DFT results

According to PBEsol on HSE06 geometries, a Ga-on-N antisite defect in gallium nitride (charge +3, spin 1/2, about Cs symmetry, nucleus: Ga with 3 N at 1.89 Å, 3.38 Å from the atom with the most spin) (remark: this charge is never the stable one) has a quadrupole coupling eQVzz/h of ⁶⁹Ga of 84.7 MHz and a net spin on the atom (in its Voronoi cell) of 0.043 electrons.